Simulation summary

Task: estimate the DFT-PBEsol result for beta-quartz SiO2.
Answer: average electron effective mass 0.52 mₑ
Experimentally, SiO2 (amorphous) has an electron mass of 0.5 m_e (film, tunnelling effective mass, thermally grown thin oxide, Fowler-Nordheim tunnelling).

Q: What does HSE06@PBE give for GeO2 (Cc) ((001) biaxial strain, ε = -1.5%)?
A: The calculated lowest direct band-gap energy E_dir is 5.241 eV.
Measurements on unstrained GeO2 (rutile, P42/mnm) find a band gap of 4.68 eV.

Q: What does PBE0@PBE give for CsSrCl3 (Cm) (+1.5% [100] uniaxial strain, lateral dimensions fixed)?
A: The calculated electronic band gap is 7.1 eV.

Task: estimate the DFT-PBEsol result for Pd2Au3Ag2Si3 (P2/m).
Answer: formation energy per atom -0.1 eV/atom

Q: What does PBE+D3(BJ) give for ordered Zr0.5Ti0.5Se2 (P2/m) ((100) biaxial strain, ε = -1.2%)?
A: The calculated electronic band gap is 0.0 eV.

Task: estimate the PET-MAD-S 1.6+D3(BJ) (machine-learned potential) result for MgSnO2 (P21/m) (strained +1.2% in shear between [001] and [010]).
Answer: energy difference ΔE with respect to the unstrained lattice 0.512 meV atom⁻¹ and shear component of the stress tensor 0.810 GPa

Q: What does SCAN give for Mg2PCl (P3m1)?
A: The formation energy per atom is -1.3 eV/atom.

Q: What does DFT-PBEsol give for Pb3Cd2Se5 (C2/m) ((001) biaxial strain, ε = +1%)?
A: The energy difference ΔE with respect to the unstrained lattice is 1.564 meV atom⁻¹ and the average of the two in-plane principal stresses (tension taken as positive) is 1.042 GPa.

Task: estimate the DFT-PBEsol result for ordered AgLiTa1.5Nb0.5O6 (R3) ((0001) biaxial strain, ε = -1.6%).
Answer: V/N 11 Å³/atom

Task: estimate the DFT-r2SCAN result for SnSi11 (C222) (at a pressure of 12 GPa).
Answer: cell parameter a 2.606 Å, b-axis length 6.691 Å, length of lattice vector c 20.38 Å, density 3.996 g/cm3, average distance from each atom to its closest neighbor 2.429 Å and shortest Sn–X distance (X in the first shell) 2.606 Å

Q: What does DFT (LDA) give for ordered Ti0.5Hf0.5WSi2 (Pmm2) ((001) biaxial strain, ε = +1.2%)?
A: The V/N is 15 Å³/atom.

Task: estimate the revPBE+SOC result for KMgYN2 (P-4m2) (at a pressure of 4 GPa).
Answer: calculated electronic band gap 1.5 eV

Q: What does DFT-PBEsol give for ordered PbHf0.5Ti0.5O3 (P4/mmm)?
A: The formation energy per atom is -2.5 eV/atom.

Task: estimate the HSE06@PBE result for Al4SbP3 (P-43m) (on the lattice of Al4AsP3).
Answer: calculated lowest direct band-gap energy E_dir 1.042 eV

Q: What does DFT-PBEsol give for TiCo2Be (Fm-3m) (biaxially strained by +2.25% in the (110) plane, cell otherwise fixed) (remark: doubtful)?
A: The electronic density of states near the Fermi level (within about 0.2 eV) is 0.186 states/eV per atom.

Q: What does DFT-PBEsol give for AuCuMn2As2 (P-4m2)?
A: The net spin moment is 1.1 μB per atom.